Calculated properties

formula  symmetry  case  functional  remark  result
C₁₀H₁₆O₅  P1  at p = 0.5 GPa  RS-DDH  -  calculated smallest direct gap 9.360 eV
Hf2NbTl  Cmcm  -  PET-OMat-S (machine-learned potential)  -  atomic volume 21.1 Å³ per atom
Fe-langasite Sr₃Fe₃Si₂NbO₁₄  -  ↑↑ spin arrangement  DD-RSH-CAM  -  calculated E_g 6.00 eV
In₃Y₉O₂  P-3m1  +5.4% shear, axes [11-20] and [1-100]  MACE-MPA-0 (machine-learned potential)  -  E_strain 8.670 meV per atom; shear stress 2.104 GPa
NiMnTe  R3m  -  OFR2  doubtful: the gap is so narrow that the bands may be inverted  electron effective mass 0.06 m0
WMoSrS₆  C2/c  -  TASK  doubtful  orientationally averaged effective hole mass (harmonic average) 0.702 m0
PbCd5Se4Te2  P3m1  -  r2SCAN meta-GGA  -  calculated smallest direct gap 0.730 eV
Co₅Pt₂Fe₇  P4/mmm  at p = 12 GPa  DFT (PBEsol)  -  volume strain ε_V -4.788 %